## I-covered Nb(110) at a coverage of 9.8 I atoms/nm², starting from the clean surface, 0.92 nm^2 surface supercell
r2SCAN+rVV10 results
remark: a rebuilt layer, which a real surface needn't reach; from a provisional projection
I-Nb ICOHP (avg.), added I attached to 2 Nb: -2.30 eV
ICOBI-derived mean bond order of I–Nb bonds formed by added I having 2 Nb in the first coordination shell: 0.44